DFT results

With DFT (r2SCAN), we obtain for an Au-on-Ga substitution (Au_Ga) in ordered Ga0.125Al0.875N (Cm, no. 8) (alloy with ordered site occupancies) a Bader charge of the Au atom (defect charge +2) of 0.80 e, a Bader charge of the Au atom (defect charge +1) of 0.66 e, a Bader charge of the Au atom (defect charge 0) of 0.50 e, a Bader charge of the Au atom (defect charge -1) of 0.28 e and a Bader charge of the Au atom (defect charge -2) of 0.01 e.